DFT results

[DD-r2SCAN] m-HfO2, Mo_i, net spin 0 μB at charge 0 and 1 μB at charge -1, in a metastable form at charge 0 (remark: a lower electronic state was found; the host also self-traps holes; such values missed their lab check): luminescence band width at 0 K for capture of a hole by the defect with charge -1 = 0.40 eV